Calculated properties

| Crystal | Space group | Method | Calculated smallest direct band-gap energy E_g,dir [eV] |
|---|---|---|---|
| barium magnesium tantalate | #164 | r2SCAN0 | 6.22 |